## VWS3Se [No. 156], on the lattice of NbWS3Se
DFT (LDA) results
density of states within about 0.2 eV of the Fermi energy: 0.388 states/eV per atom
DOS spin polarization near E_F: -46.38 %
max. atomic spin moment m_s: 0.732 μB

## InB2N3 [P3m1], -3.6% uniaxial strain along [0001]
DFT-PBE results
CBM effective mass: 0.52 m0